[LAK on r2SCAN geometries] a-InZnO (In:Zn = 1:5), Zn atom (bonded to 4 O; 3.36 Å from the defect) at interstitial H (charge -1; as H on metal; nearest metals Zn at 1.7 Å, In at 1.9 Å, Zn at 2.7 Å, Zn at 2.8 Å and Zn at 3.0 Å) (remark: such values missed their lab check; a learned potential made the glass; usually not the lowest form at this charge; includes a lasting rearrangement of the glass): quadrupole coupling C_Q of ⁶⁷Zn = -15.5 MHz